Computed values

When a surface Co atom (bonded to 9 Co, and to C of the adsorbate; 0.1 Å above the adsorbate-free surface's top heavy atom; one of 3 alike) beside reacted SiMe3(NHSiMe3) (split into C5H16NSi2 (on Co) and CH3 (on Co)) on Co(0001) (clean surface) (adsorption density 0.68 nm⁻²) is calculated with PBEsol ΔSCF on r2SCAN+rVV10 geometries (remark: its lab check passed, but had no case like this; other products may be lower; about the mean of a spin-split line), the cobalt 2p3/2 core-electron binding energy shift (ΔCEBE) from the same level in the substrate is -0.14 eV.